Computed values

Compound	Symmetry	Case	Functional	Remark	Result
V_O defect in amorphous Sn-Zn oxide, Sn/Zn = 1/1	-	averaged over sites, Fermi level at E_C, chemical potential from ½O2	HSE06 (relaxed in HSE06)	a learned potential made the glass; not checked against measurements; some of its traps are shallow in r2SCAN, and may ionise in a larger cell	ΔE_f (charge 0) 3.11 eV
free-standing (101) slab of polar orthorhombic (Pca21) Hf0.5Zr0.5O2 with 4 cation layers	-	polar along c, Hf and Zr ordered in alternate layers, positive face carrying 1 extra OH⁻ and negative face 1 extra H⁺ per 37 Å²	LDA on r2SCAN+rVV10 geometries	not checked against measurements; sensitive to the arrangement of H	vacuum level difference between the polar faces (positive minus negative) -0.20 eV
cubic gallium monoarsenide	-	complex of an arsenic-on-gallium antisite and a hydrogen interstitial (As_Ga–H_i), charge 0, spin 1/2, about C3v symmetry, nucleus: Ga with 4 As at 2.45 Å, 6.08 Å from the atom with the most spin, mean of 3 alike	PBEsol on HSE06 geometries	this charge is never the stable one; rough, as it's sensitive to the k-mesh; the isotropic part lacks core polarization	⁶⁹Ga isotropic hyperfine coupling 13.3 MHz; b(⁶⁹Ga) (axial hf term, A∥ = a + 2b) 1.39 MHz
the gas-phase dissociation YH(NEtMe)2 → Y(NEtMe)2 + H	-	-	r2SCAN-D4//ωB97X-D3(BJ)	not checked against measurements	BDE at 0 K 2.97 eV
α-cristobalite SiO2(101) with 4.9 single silanols per nm²	-	band of the O-H stretch of OH bonded to Si (mixed with the O-H stretch of OH bonded to B and Hf; 2 modes per cell) at the reacting site after the step B-O-H* + HfCl4 → B-O-HfCl3* + HCl (earlier: BCl3 binds at O-H and loses Cl as HCl, then H2O replaces the grafted group's Cl with OH, releasing HCl (twice)), 1.6 nm² cell	rev-vdW-DF2	such values missed their lab check in r2SCAN+rVV10; the product may have lower forms	ω_harm (intensity-weighted mean) 3630 1/cm
reaction ZrCpCl3(g) + 3 SiH2I2(g) → ZrSi2(s) + CpH(g) + SiI4(g) + 3 HCl(g) + 2 HI(g)	-	-	rev-vdW-DF2	this method missed its lab check, putting depositions too far uphill	E_elec(products) − E_elec(reactants) 4.50 eV; thermodynamic driving force as ΔG of reaction at 200 °C, each gas at 1 bar 2.85 eV; thermodynamic driving force as ΔG of reaction at 300 °C, each gas at 1 bar 2.53 eV; thermodynamic driving force as ΔG of reaction at 400 °C, each gas at 1 bar 2.21 eV
zinc-blende GaP	F-43m	Si on Ga's site next to Te on P's site, charge +1, spin 1/2, about C3v symmetry, nucleus: Ga with 4 P at 2.35 to 2.37 Å, 3.35 Å from the atom with the most spin, mean of 3 alike	PBEsol on HSE06 geometries	this charge is never the stable one; the isotropic part lacks core polarization	⁶⁹Ga isotropic hyperfine coupling 72.6 MHz; b(⁶⁹Ga) (axial hf term, A∥ = a + 2b) 0.97 MHz
H at an interstitial site in amorphous In-Ga-Mg oxide (In:Ga:Mg = 1:1:1 at. ratio)	-	-1 charge state, H coordinated by three In (1.86, 2.17, 2.18 Å) and 2.44 Å from the closest O	r2SCAN	a learned potential made the glass; this method's wavenumbers just missed their lab check	highest H vibrational frequency in the harmonic approximation 1349 1/cm; net charge on H by Bader partitioning -0.45 e
isolated (0001)-oriented La2O3 film with 6 cation layers, taken from the hexagonal P-3m1 structure	-	uncapped and unpassivated, modeled in a 2×2 cell, hkl referred to a 3.9 × 3.9 × 6.1 Å unit cell	r2SCAN+rVV10	not checked against measurements	mean QTAIM charge of the cations in cation plane 1 from the surface (top and bottom averaged) 2.08 e; mean QTAIM charge of the cations in cation plane 2 from the surface (top and bottom averaged) 2.08 e; mean QTAIM charge of the cations in cation plane 3 from the surface (top and bottom averaged) 2.08 e
amorphous gallium zinc oxide with an atomic Ga:Zn ratio of 1:5	-	O atom (bonded to 1 Ga and 3 Zn; 2.95 Å from the defect) at interstitial H (charge -1; as H on metal; nearest metals Zn at 1.7 Å, Zn at 2.0 Å, Zn at 2.4 Å, Zn at 2.5 Å and Zn at 2.9 Å)	r2SCAN	not checked against measurements; a learned potential made the glass; usually not the lowest form at this charge; without the cell's charged background, about 0.2 eV higher per unit of positive charge; with the core hole its sign may differ	O 1s BE shift (initial state only) vs. mean O BE of the defect-free film 0.01 eV; initial-state ΔBE(O 1s) vs. the same atom without the defect -0.04 eV
the reaction Co(iPr-amd)2(g) + 2 SiH4(g) → CoSi2(s) + 2 CH3CH(CH3)NC(CH3)NC(CH3)CH3(g) + 5 H2(g)	-	iPr-amd: N,N'-diisopropylacetamidinate	RPBE//rev-vdW-DF2	this method missed its lab check, putting depositions too far uphill	E_elec(products) − E_elec(reactants) -1.07 eV; thermodynamic driving force as ΔG of reaction at 200 °C, each gas at 1 bar -4.08 eV; thermodynamic driving force as ΔG of reaction at 300 °C, each gas at 1 bar -4.61 eV; thermodynamic driving force as ΔG of reaction at 400 °C, each gas at 1 bar -5.16 eV
Ru(acac)2(CO)2 adsorbed on Ru(10-15) precovered with 5.9 Al per nm²	-	1.69 nm² cell, acac: acetylacetonate	r2SCAN+rVV10//rev-vdW-DF2	the same calculation in rev-vdW-DF2 missed its lab check on clean surfaces	chemisorption or physisorption energy (negative if bound) -5.08 eV
alpha-germanium	-	complex of a substitutional sulfur impurity and the vacancy (SGe–VGe), at the measured lattice, charge +1, spin 1/2, about Cs symmetry, nucleus: Ge with 3 Ge at 2.46 to 2.48 Å, with the most spin	r2SCAN on HSE06 geometries	probably depends on the cell's size; sensitive to the k-mesh	N↑ − N↓ in the atom's Voronoi cell 0.293 electrons
4H-carborundum	P6_3mc, hexagonal	complex of a gallium dopant on a silicon site and an oxygen dopant on a carbon site (GaSi–OC), 4H polytype, charge 0, spin 1/2, on the hexagonal site of Si and the quasi-cubic site of C, about C1 symmetry, nucleus: Si with 4 C at 1.88 to 1.89 Å, 2.9 Å from the atom with the most spin	HSE06	the isotropic part lacks core polarization	isotropic part of the ²⁹Si hyperfine tensor -31.5 MHz; ²⁹Si dipolar hyperfine coupling T (A∥ = a_iso + 2T) -1.28 MHz
amorphous In-Ga-Zn oxide (In:Ga:Zn = 2:1:3)	-	O atom (bonded to 2 In and 1 Ga; 2.63 Å from the defect) at an O vacancy holding one H (charge +1; as H on metal; the missing O was bonded to 3 In and 1 Zn; nearest metals In at 2.0 Å, Zn at 2.3 Å, In at 2.4 Å, In at 2.5 Å and Zn at 2.8 Å)	r2SCAN	such values missed their lab check; a learned potential made the glass	¹⁷O quadrupolar coupling constant C_Q 4.48 MHz; η (EFG) 0.37
Al3Ti (titanium trialuminide)	I4/mmm, tetragonal	complex of a nitrogen interstitial and a vacancy on the aluminum sublattice (N_i–V_Al), D022-type structure, Al vacancy at 4d	r2SCAN	not checked against measurements	relative formation energy of N (most stable site = 0) under extreme Al-rich conditions, at which a native defect forms at no energy cost 1.97 eV; relative formation energy of N (most stable site = 0) under extreme Ti-rich conditions, at which a native defect forms at no energy cost 1.31 eV; relative formation energy of N (most stable site = 0) at chemical potentials midway between the two limits 1.64 eV
reaction Ni(iPr-dad)2* → Ni(CH3CH(CH3)NCHCHNC(CH3)CH3)(iPr-dad)* + H* on Al/Ni-terminated NiAl(110) precovered with 0.6 iPr-dad per nm²	-	1.64 nm² cell, iPr-dad: 1,4-diisopropyl-1,4-diazabutadiene	harmonic transition-state theory on r2SCAN+rVV10//rev-vdW-DF2	the same calculation in rev-vdW-DF2 missed its lab check on clean surfaces' barriers; may be too fast, as any rise to the separated fragments isn't counted	200 °C forward rate constant, log10(k/s⁻¹) 8.1; 300 °C forward rate constant, log10(k/s⁻¹) 8.8; 400 °C forward rate constant, log10(k/s⁻¹) 9.2
gaseous Ti(MeCp)H3⁺	-	doublet, rearranged, cation of: trihydrido(methylcyclopentadienyl)titanium	ωB97X-D3(BJ)	-	minimum interatomic separation between Ti and C 2.343 Å; minimum interatomic separation between Ti and H 1.691 Å
T-phase (P42/nmc) HfO2 (001) film with 6 layers of metal ions and vacuum on both sides	-	indices for (a, b, c) = (3.6, 3.6, 5.2) Å, 4 H2O(ads) per 25 Å² on each side	r2SCAN+rVV10	not checked against measurements; it may have no barrier to the lower form; only metastable	surface stress f_xx (x along the 5.04 Å cell edge, tensile > 0) -1.09 N/m; transverse surface stress (90° to the 5.04 Å cell axis, tensile > 0) -1.06 N/m; absolute value of the shear surface stress τ_xy with x parallel to the 5.04 Å lattice vector 1.42 N/m
dissociation of adsorbed CH3CH2CH2CH2 into adsorbed CH3CH2CHCH2 and H on Ir(100)	-	-	harmonic transition-state theory on r2SCAN+rVV10//rev-vdW-DF2	the same calculation in rev-vdW-DF2 missed its lab check on barriers	200 °C forward rate constant, log10(k/s⁻¹) 11.5; 300 °C forward rate constant, log10(k/s⁻¹) 11.7; 400 °C forward rate constant, log10(k/s⁻¹) 11.9; log10 of the reverse reaction rate per site in s⁻¹ at unit coverages and 300 °C 4.8
SiH3N(CH3)2* → N(CH3)2* + SiH3* step on Si-terminated tetragonal-phase WSi2(112) at an Br pre-coverage of 6.4 nm⁻²	-	in-plane cell area 1.24 nm²	harmonic transition-state theory on r2SCAN+rVV10//rev-vdW-DF2	the same calculation in rev-vdW-DF2 missed its lab check on clean surfaces' barriers; the surface itself rearranges; the layer has a lower arrangement that the search missed; may be too fast, as any rise to the separated fragments isn't counted	200 °C forward rate constant, log10(k/s⁻¹) -9.1; 300 °C forward rate constant, log10(k/s⁻¹) -5.8; 400 °C forward rate constant, log10(k/s⁻¹) -3.5
surface reaction AlH(CH3)2(ads) → AlH(CH3)(ads) + CH3(ads) on Al/Rh-terminated RhAl(110) with preadsorbed Rh at a coverage of 15.8 nm⁻²	-	in-plane cell area 1.01 nm²	harmonic transition-state theory on r2SCAN+rVV10//rev-vdW-DF2	the same calculation in rev-vdW-DF2 missed its lab check on clean surfaces' barriers; a bond is so stretched that an adsorbate may be little more than its pieces; a pose with a barely broken bond is lower; an adsorbed state may be short-lived; it may split as it lands; the barrier may be far too high, as the top wasn't joined to the reactant; no saddle, as the path falls straight to the products	200 °C forward rate constant, log10(k/s⁻¹) 9.0; 300 °C forward rate constant, log10(k/s⁻¹) 9.5; 400 °C forward rate constant, log10(k/s⁻¹) 9.9
clean a-InGaZnO4	-	band of the symmetric C-H stretch of CH3 bonded to Ga (one mode per cell) at the reacting site before the step AlMe2* → AlMe* + Me* (earlier: AlMe3 monomer dissociates at its bond to Me), in-plane cell area of 1.2 nm²	rev-vdW-DF2	not checked against measurements; one small patch, and a learned potential made the glass	per-cell infrared absorption intensity for light polarized normal to the surface 1.3 km/mol
aqueous-phase oxidation of Ga(OH)2(H2O)-PH2 (a model cluster for GaP) with Br2 at the Ga-P bond	-	3 extra explicit H2O, [etchant] = 1 M, multistep oxidation pathway	r2SCAN-D4/SMD//B3LYP-D4	this method missed its lab check; includes the metal's uptake of water; the metal may hold too few waters	Gibbs energy of the intermediate relative to the separated reactants (with the bond whole and no new group other than water on the metal after the oxidant has split, 25 °C) -171.7 kJ/mol
bixbyite diindium trioxide	-	lead dopant on an indium site (PbIn), C2 site of the In sublattice, net charge +1, 1x10^20 defects per cm^3, ignoring scattering by free electrons and holes	r2SCAN + T-matrix and Boltzmann transport	this method missed its lab check on dopants that give free carriers; the defect's scattering is probably a little low	mean inverse phonon lifetime at 0.5 THz from defect-induced force-constant changes alone 0.0024 ns⁻¹; mean inverse phonon lifetime at 1 THz from defect-induced force-constant changes alone 0.037 ns⁻¹; mean inverse phonon lifetime at 1.5 THz from defect-induced force-constant changes alone 0.19 ns⁻¹; mean inverse phonon lifetime at 2 THz from defect-induced force-constant changes alone 0.62 ns⁻¹; mean inverse phonon lifetime at 3 THz from defect-induced force-constant changes alone 4.1 ns⁻¹; mean inverse phonon lifetime at 4 THz from defect-induced force-constant changes alone 6.9 ns⁻¹
gas-phase dissociation V(NtBu)F3 → VF3 + NtBu	-	-	ωB97M-V//ωB97X-D3(BJ)	not checked against measurements	BDE at 0 K 3.36 eV
ferroelectric Pca2_1 Hf0.5Zr0.5O2(111) film sandwiched between Ru(0001) electrodes under short-circuit conditions	-	6 cation planes thick, ordered alloy, hcp Ru strained to fit the film, abrupt single-domain model, polarization counted from cubic fluorite, polarized from bottom to top, with one added O atom just under cation plane 6 from the bottom (by its place in the cubic fluorite), one per 45 Å², neutral cell	LDA on r2SCAN+rVV10 geometries	not checked against measurements; the added atom left the layer that it was put in	raw formation energy of an added O atom with respect to O2 at 0 K -3.44 eV
amorphous gallium zinc oxide with an atomic Ga:Zn ratio of 1:1	-	Zn atom (bonded to 4 O; 3.61 Å from the defect) at an O vacancy (charge 0; the missing O was bonded to 1 Ga and 3 Zn; nearest metals Zn at 1.6 Å, Ga at 1.6 Å, Zn at 1.8 Å, Ga at 3.0 Å and Zn at 3.0 Å)	HSE06 on r2SCAN geometries	such values missed their lab check; a learned potential made the glass; the sign means little, as η is near 1	nuclear quadrupole coupling constant C_Q of ⁶⁷Zn -12.4 MHz
sinoite (disilicon dinitride oxide)	-	complex of an aluminum dopant on a silicon site and an oxygen-on-nitrogen antisite (AlSi–ON), charge 0, atom: O with 2 Si at 1.72 to 1.73 Å and 1 Al at 1.88 Å, part of the defect	r2SCAN ΔSCF	such values missed their lab check	O 1s binding energy shift with respect to the pristine bulk 1.73 eV; O 1s BE shift due to initial-state effects, relative to the perfect lattice 1.77 eV; screening contribution to the O 1s binding-energy shift with respect to the pristine crystal -0.04 eV
amorphous Ga-Zn oxide (Ga:Zn = 5:1)	-	O atom (neighbours Ga at 1.81 Å (which has 4 O), Ga at 1.83 Å (4 O), Ga at 2.23 Å (5 O)), defect-free, quenched sample 6, 1 eV broadening, energy scale calibrated to ZnO's measured peak	r2SCAN with a full core hole	not checked against measurements; a learned potential made the glass	O K-edge absorption cross section at the 1st of 3 peaks 1.02 Mb; O K-edge XAS peak cross-section (peak 2 of 3) 0.94 Mb; O K-edge XAS peak height (absolute cross section, 3rd of 3 peaks) 0.72 Mb
the reaction RuH(PF3)* → RuH* + PF3* on Al/Ru-terminated RuAl(110)	-	-	harmonic transition-state theory on optB88-vdW//rev-vdW-DF2	the same calculation in rev-vdW-DF2 missed its lab check on barriers; the saddle has no imaginary mode on a rigid slab	log10 of the reverse reaction rate per site in s⁻¹ at unit coverages and 300 °C 12.0
reaction Si(NH2)3(NHSiH3) + H2O2 → NH3 + Si(NH2)2(OOH)(NHSiH3) in aqueous solution	-	solutes in molecular (undissociated) form, 1 M in pure water, implicit solvation only	r2SCAN-D4/SMD//B3LYP-D4	checked against only a few measurements	change in Gibbs energy on reaction at 25 °C -40.9 kJ/mol